Q: What does HISS give for Be incorporated on the Si sublattice paired with Mg incorporated on the Si sublattice in 4H-carborundum [P63mc, no. 186] (hh configuration (hexagonal Si site + hexagonal Si site), total magnetic moment 2 μB for q = 0 and 1 μB for q = -1, metastable configuration for q = -1) (remark: the spin is unsure; this method missed its lab check)?
A: The (0/-1) acceptor level above the valence band is 0.93 eV and the (0/-1) acceptor level below the conduction band is 2.75 eV.

Task: estimate the DD-PBE0 on HSE06 geometries result for a substitutional B impurity paired with a substitutional S impurity in diamond-cubic germanium [Fd-3m, no. 227] (at the measured lattice, charge 0, spin 1/2, about Cs symmetry, nucleus: Ge with 4 Ge at 2.42 to 2.44 Å, 2.42 Å from the atom with the most spin).
Answer: N↑ − N↓ in the atom's Voronoi cell 0.048 electrons

Task: estimate the transition-state theory with Eckart tunneling on ωB97M-V//ωB97X-D3(BJ) result for the gas-phase protolysis NbCp(CO)4 + HI → NbI(CO)4 + CpH (remark: this method missed its lab check on rates).
Answer: log10(k∞/cm³ molecule⁻¹ s⁻¹) at 100 °C -31.4, log10(k∞/cm³ molecule⁻¹ s⁻¹) at 200 °C -27.8, log10(k∞/cm³ molecule⁻¹ s⁻¹) at 300 °C -25.4 and log10(k∞/cm³ molecule⁻¹ s⁻¹) at 400 °C -23.7

Task: estimate the r²SCAN result for a Ga atom (neighbours O at 1.81, 1.88, 1.88 and 1.89 Å; nearest metal Ga at 2.88 Å; 2.05 Å from the defect) at an O vacancy (charge +1; the missing O was bonded to 2 Ga and 2 Zn; nearest metals Zn at 1.8 Å, Zn at 1.8 Å, Ga at 2.1 Å, Ga at 2.4 Å and Ga at 3.5 Å) in amorphous gallium zinc oxide with an atomic Ga:Zn ratio of 2:1 (remark: not checked against measurements; a learned potential made the glass; this method's Ga and In couplings were 30 to 70% too small in two measured radicals; the isotropic part lacks core polarization; this form is never the stable one in HSE06).
Answer: a_iso for ⁶⁹Ga 64.7 MHz, ⁶⁹Ga principal HFCC (smallest in magnitude) 60.0 MHz, gallium-69 principal hyperfine parameter A of intermediate magnitude 61.6 MHz and principal ⁶⁹Ga HFCC (largest in magnitude) 72.4 MHz